Calculated properties

At the r²SCAN level, rhombohedral Mg$_{7}$Si$_{6}$PoF$_{42}$ (12$\bar{3}$2) in R$\bar{3}$, rhombohedral shows a surface energy of 0.7 J/m².
According to r²SCAN, rhombohedral Ga$_{9}$Cu$_{2}$Ir$_{4}$ (12$\bar{3}$2) in R3, rhombohedral has a surface energy of 1.3 J/m².
At the r²SCAN level, rhombohedral W$_{2}$Ti$_{2}$NaN$_{5}$ in R$\bar{3}$m, rhombohedral shows a net magnetic moment of 0.0 μB per atom.
At the r²SCAN level, the (112) surface of TaInAl2 in I4/mmm shows a work function of 4.3 eV.